Calculated properties

SrNiH6 (R-3m), neutral H vacancy, 32-atom cell | hybrid DFT (HSE06) | theoretical widest gap near the Fermi level 1.831 eV | theoretical gap between filled and empty levels 1.831 eV | net spin moment of the cell 1 μB | largest spin moment on one atom 0.574 μB
Rb4Au2O (C2/m), neutral Rb vacancy (16-fold site), 35-atom cell | r2SCAN50 (remark: doubtful) | theoretical widest gap near the Fermi level 2.860 eV | theoretical gap between filled and empty levels 2.860 eV
ferroelectric LiNbO3 (R3c) | hybrid DFT (HSE06) | theoretical widest gap near the Fermi level 5.135 eV | theoretical gap between filled and empty levels 5.135 eV [observed: optical gap 3.8 eV (optical absorption)]
W2Mo2S5Te3 (Pm) | hybrid DFT (HSE06) | theoretical widest gap near the Fermi level 0.953 eV | theoretical gap between filled and empty levels 0.953 eV
SrGa2Se2Te2 (Cccm), V_Ga^{0} defect, cell size N_atoms = 28 | HISS | theoretical widest gap near the Fermi level 1.746 eV | theoretical gap between filled and empty levels 0.036 eV | net spin moment of the cell 1 μB | largest spin moment on one atom 0.161 μB
RuSbP (Pmn2_1) | B1WC | theoretical widest gap near the Fermi level 0.857 eV | theoretical gap between filled and empty levels 0.857 eV
NbMo2ReTe8 (Pmm2), Se_Te defect (site 4 of 4), sublattice concentration 1/32 | hybrid DFT (HSE06) | theoretical widest gap near the Fermi level 1.033 eV | theoretical gap between filled and empty levels 1.033 eV
BeTe (F-43m), S_Te defect, sublattice concentration 1/27 | PBEsol0 | theoretical widest gap near the Fermi level 3.354 eV | theoretical gap between filled and empty levels 3.354 eV [observed: undoped BeTe (zinc blende, F-43m): band gap 2.8 eV (300 K, indirect, optical reflection)]